{"compound": "FeAg2SiS4", "space_group": "Pc", "method": "DFT-LDA", "largest on-site spin moment [Bohr magnetons]": 3.209}
{"compound": "Na2LiIrCl6", "space_group": "R3", "system": "Pb substituting for Na (site 1 of 2), 1 in 8", "method": "HSE06 hybrid DFT", "calculated largest Eg near the Fermi energy [eV]": 2.940, "calculated energy gap between occupied and unoccupied states [eV]": 0.000, "total spin magnetic moment of the cell [Bohr magnetons]": 1, "largest on-site spin moment [Bohr magnetons]": 0.193}
{"compound": "Cd2Zn2Pt4La3", "space_group": "Imm2", "method": "r2SCAN meta-GGA", "V/N [Å³/atom]": 21.9}
{"compound": "AgCoZr4(101) slab", "space_group": "P4/mcc", "system": "slab thickness = 8.3 Å", "method": "r2SCAN meta-GGA", "work function [eV]": 3.44}